First-principles data

According to HSE06 ΔSCF on r²SCAN geometries, a Ga atom (neighbours O at 1.83, 1.84 and 1.84 Å; H at 1.60 Å; nearest metal Zn at 2.94 Å; 1.6 Å from the defect) at an O vacancy holding one H (charge -1; as H on metal; the missing O was bonded to 1 Ga and 3 Zn; nearest metals Ga at 1.7 Å, Zn at 1.8 Å, Zn at 2.1 Å, Ga at 3.7 Å and In at 3.7 Å) in InGaZnO₄ (amorphous, low density, 4.75 g/cm³) (remark: not checked against measurements; a learned potential made the glass; it may ionize in a larger cell; metals trap two of the electrons, and in HSE06 such forms are almost never as stable as charge +1; without the cell's charged background, about 0.2 eV higher per unit of positive charge) has an EB(Ga 2p) − ⟨EB(Ga 2p, defect-free film)⟩ of 0.07 eV.